Calculated properties

ordered W0.5Mo0.5S2 (space group No. 12), nanosheet, 1 layer
functional: PBE
electron affinity: 4.01 eV

SnPbSeTe (space group No. 160), point defect v_Te^{0}, 28-atom cell
functional: PBE
remark: doubtful
net spin moment of the cell: 0.161 μB
largest spin moment on one atom: 0.007 μB

ordered Sb2S1.5Te1.5 (space group No. 8)
functional: PBE+D3(BJ)
mean spacing of the layers: 9.635 Å

HfTiZr2O8 (space group P-42m)
functional: PBEsol
density: 6.974 g/cm³
mean distance to the nearest neighbour: 1.984 Å
lattice constant a: 5.043 Å
lattice constant c: 5.025 Å
mean distance from Hf to its 4 nearest neighbours: 2.069 Å
mean distance from Ti to its 4 nearest neighbours: 1.855 Å

ZnAlInO4 (11-20) (space group No. 160), 6.6 Å film
functional: PET-OMat-S (machine-learned potential)
surface energy: 1.02 J/m²

NiPdGeSi (100) (space group No. 31), 8.4 Å film
functional: r2SCAN
density of states within about 0.2 eV of the Fermi level: 0.414 states/eV per atom

ordered Ga0.75Al0.25As (space group No. 1), point defect v_Al^{0}, under +1% of biaxial strain in the (001) plane ({311} on the underlying cubic axes), 32-atom cell, from the pure elements
functional: PBEsol
defect formation energy: 3.70 eV

ScNaO2 (space group No. 166), point defect Cd_Na, under +4.5% of biaxial strain in the (0001) plane, 1 in 7
functional: PBEsol
lattice constant a: 3.292 Å
lattice constant c: 16.16 Å
mean distance from the doped site to its 6 nearest neighbours: 2.562 Å
change in volume per atom: 1.675 %

Ti2FeS2Se2 (space group No. 12)
functional: PBEsol
volume: 15.7 Å³ per atom

AlBiTiScO6 (space group No. 146)
functional: r2SCAN
remark: doubtful: it includes the strain energy of another functional's geometry
energy of mixing from Sc2BiAlO6 and Ti2BiAlO6 in the R3 structure: 15.91 meV/atom

VZrP (001) (space group No. 62), 11.7 Å film
functional: PBE
density of states within about 0.2 eV of the Fermi level: 0.743 states/eV per atom

Na2Zn2O3 (space group P21/c), neutral Zn vacancy, 28-atom cell
functional: r2SCAN
mean outward shift of the defect site's first shell of neighbours: 0.282 Å
largest shift of a host atom: 0.594 Å